mBJ run on zinc-blende ZnSe (F-43m), +1.5% biaxial strain in the (001) plane finished: harmonic average of the effective mass of holes over crystal directions = 0.400 m_e [observed: unstrained ZnSe (zincblende, F-43m): hole mass = 0.6 m_e]
LDA run on TiSiC2 (P3m1), +0.75% uniaxial strain along [11-20] (remark: doubtful: the k-points may have missed a band edge, or a crossing of bands) finished: harmonic average of the effective mass of holes over crystal directions = 0.365 m_e
r2SCAN run on NaAs3 (sodium arsenide) (R-3m) finished: harmonic average of the effective mass of holes over crystal directions = 0.126 m_e
PBEsol run on zinc-blende HfC (F-43m) (remark: doubtful: the gap is so narrow that the bands may be inverted) finished: harmonic average of the effective mass of holes over crystal directions = 0.726 m_e